Simulation summary

PET-MAD-S 1.6 (machine-learned potential) gives indium replacing gallium (In_Ga) in monoclinic AgGaSTe (space group #9) (site fraction 1/8) a substitution energy of 0.07 eV. HSE06 gives tantalum replacing magnesium (Ta_Mg) (6-fold site) in hexagonal Mg2Mo3O8 (space group #186) (site fraction 1/4) (remark: doubtful: a label or description may not fit the structure that was computed) a calculated widest gap near the Fermi level of 0.575 eV and a calculated gap between filled and empty levels of 0.000 eV. r2SCAN gives boron replacing phosphorus (B_P) (next to 3 Mo and 3 W) in trigonal TaW2MoP4 (space group #156) (site fraction 1/16) a lattice constant a of 3.234 Å, a lattice constant c of 12.86 Å, a mean distance from the doped site to its 6 nearest neighbours of 2.364 Å and a change in volume per atom of -1.432 %. rev-vdW-DF2 predicts that monoclinic LiTlHgTe2(001) surface (space group #12) (9.1 Å thick) (remark: doubtful: it includes the strain energy of another functional's geometry) has a surface energy of 0.22 J/m². HSE06 predicts that orthorhombic CuBSe2 (space group #33) has a calculated widest gap near the Fermi level of 2.633 eV and a calculated gap between filled and empty levels of 2.633 eV. r2SCAN gives half-Heusler ErNiSb (space group #216) a density of states within about 0.2 eV of the Fermi level of 2.050 states/eV per atom, a mean Fermi velocity of 0.186 10⁵ m/s, a spin polarisation near the Fermi level of -99.00 % and a largest spin moment on one atom of 2.884 μB. r2SCAN gives a neutral oxygen-site vacancy (V_O) (2-fold site) in trigonal SrSnP2O8 (space group #147) (pure-element reservoirs, 36-atom supercell) a formation energy of 4.07 eV. r²SCAN+rVV10 gives orthorhombic Li2ZnGeO4(010) surface (space group #31) (11.0 Å thick) an electron affinity of 2.48 eV. PBEsol predicts that monoclinic Fe3Co8Pd2 (space group #12) has a mean distance from Pd to its 12 nearest neighbours of 2.555 Å. r2SCAN gives tetragonal MgZr2Ti(110) surface (space group #123) (4.3 Å thick) a work function of 3.55 eV. r2SCAN gives monoclinic Al2S3(100) surface (space group #12) (14.9 Å thick) an electron affinity of 4.29 eV. SevenNet-l3i5 (machine-learned potential) predicts that a neutral titanium-site vacancy (V_Ti) (11-fold site) in trigonal Ti6CoS2 (space group #157) (pure-element reservoirs, 27-atom supercell) has a formation energy of 1.22 eV.